First-principles data

We ran PBE+D3(BJ) on AgBiCl4 (C2/m) and found that its mean distance from the Ag site to its 6 nearest neighbours is 2.794 Å.